DFT results

Crystal, Space group, Case, Functional, Remark, Result, expt.
Cu₂CrS₄, "P-42m, no. 111", -1% isotropic strain within the (001) plane, r2SCAN+rVV10, doubtful, lowest optical phonon at the zone centre (negative if imaginary) 96.94 cm⁻¹, -
Ba2MgS2Cl2, I4/mmm, -, rev-vdW-DF2, -, energy of formation -2.25 eV per atom, -
SnGeSi₃, "R3m, no. 160", -, mBEEF, doubtful: it includes the strain energy of another functional's geometry, energy of formation 0.13 eV per atom, -
MgHfZrAg, "P4mm, no. 99", -, PBEsol, -, lowest optical phonon at the zone centre (negative if imaginary) 97.10 cm⁻¹; resistivity from phonons at 300 K (in the basal plane) 19.53 μΩ cm; resistivity from phonons at 300 K (along c) 18.78 μΩ cm; electron-phonon coupling constant λ 0.258; electrons' mean free path at 300 K 10.70 nm, -
RhPt₂Sn₂, "P-3m1, no. 164", -, SevenNet-l3i5 (machine-learned potential), -, energy of formation -0.41 eV per atom, -
InGaSb₂, "P-4m2, no. 115", sheared by +3.6% between the [110] and [001] axes, r2SCAN, without LO-TO splitting, top optical phonon 212 cm⁻¹, -
BaSr3Mg2AsP3, Cm, -, PBEsol, -, energy of formation -1.04 eV per atom, -
φ-AgIn2, I4/mcm, -, PBEsol, -, resistivity from phonons at 300 K (in the basal plane) 9.484 μΩ cm; resistivity from phonons at 300 K (along c) 10.68 μΩ cm; electron-phonon coupling constant λ 0.600; electrons' mean free path at 300 K 10.32 nm, -
Ti₃VC₂N₂, "R-3m, no. 166", -, PBEsol+DMFT, -, largest lasting moment of a d shell in the paramagnet 0.760 μB; largest instantaneous moment of a d shell 1.897 μB; mass enhancement of the quasiparticles 1.633, -
B₃N₂P, "P3m1, no. 156", -, HSE06, doubtful: it includes the strain energy of another functional's geometry, energy of formation -0.53 eV per atom, -
Cs2CdZnP2, P-6m2, -, TASK, -, hole mass (harmonic mean over directions) 0.218 m_e, -
HfB, "Cmcm, no. 63", -, MS-B86bl, -, density of states within about 0.2 eV of the Fermi level 0.509 states/eV per atom; mean Fermi velocity 4.410 10⁵ m/s, -
InSb₃SSe₅, "Cm, no. 8", -, optB88-vdW, doubtful, hole mass (harmonic mean over directions) 0.406 m_e, -
RuPt, P4/nmm, -, MS1, -, volume 14.1 Å³ per atom, -
IrWO4, I41md, -, MACE-MPA-0 (machine-learned potential), -, lowest optical phonon at the zone centre (negative if imaginary) 103.0 cm⁻¹, -
Hg₃CdS₄, "P-43m, no. 215", -, r2SCAN, -, density 6.759 g/cm³; mean distance to the nearest neighbour 2.553 Å; lattice constant a 5.915 Å; mean distance from the Cd site to its 4 nearest neighbours 2.545 Å, -
NbAuLi, "Cmme, no. 67", -, HSE06, -, energy of formation -0.22 eV per atom, -
SrLaBiS, R3m, -, SevenNet-0 (machine-learned potential), -, shear modulus (Hill average) 15.44 GPa; Young's modulus (Hill average) 41.63 GPa; elastic constant C11 65.93 GPa; elastic constant C12 35.93 GPa; elastic constant C13 37.97 GPa; elastic constant C33 55.38 GPa, -
Ra₃Sr₃Te₂O₄, "P-1, no. 2", -, LC-ωPBE, -, calculated smallest direct gap 7.178 eV, -
Ag₂MgSiO₄, "I-42m, no. 121", -, r2SCAN+rVV10, -, energy of formation -1.93 eV per atom, -
BaCaAgAu₂, "I-4m2, no. 119", -, HSE06, -, calculated band gap 0.00 eV, -
In2B5N4As3, Cm, -, MACE-MPA-0 (machine-learned potential), -, volume 14.1 Å³ per atom, -
Ba₂LaFeO₆, "Fm-3m, no. 225", -, PBEsol, not the ground state; without LO-TO splitting, top optical phonon 717 cm⁻¹, -
Cr3MoRu2, R-3m, -, HSE12s, -, calculated band gap 0.00 eV, -
CdZn₃SeTeS₂, "Pmm2, no. 25", -, PBEsol, doubtful, hole mass (harmonic mean over directions) 0.247 m_e, -
In₃AlAsSb₃, "Pm, no. 6", -, r2SCAN, without LO-TO splitting, top optical phonon 306 cm⁻¹, -
AlPtCu₄, "F-43m, no. 216", -, TPSS, -, energy of formation -0.16 eV per atom, -
Ga₃BNSb₃, "Amm2, no. 38", -, N12-SX, -, calculated band gap 0.00 eV, -
Cd3HgTe4, R3m, -, r2SCAN+SOC, -, calculated smallest direct gap 0.274 eV, "Cd0.75Hg0.25Te (alloy, F-43m): optical gap = 1.15 eV (film, electrodeposited as x = 0.72, annealed at 300 C with Hg loss, optical absorption)"
In₆Al₂Sb₅As₃, "Cm, no. 8", -, r2SCAN, -, energy of formation -0.30 eV per atom, -
Ag₂Al₂STeSe₂, "C2, no. 5", -, PBEsol, -, longitudinal speed of sound in a polycrystal 4.117 km/s; transverse speed of sound in a polycrystal 1.937 km/s; elastic Debye temperature 223.7 K, -
RaSr₂Se₃, "P-3m1, no. 164", -, vdW-DF2, without LO-TO splitting, top optical phonon 168 cm⁻¹, -